Calculated properties

Task: estimate the r²SCAN result for N replacing O next to Zr replacing Sc in cubic Sc2O3 (No. 206) (C1-symmetric defect with net charge 0).
Answer: length of the defect's N-Zr bond 2.024 Å and net μ_spin 0 Bohr magnetons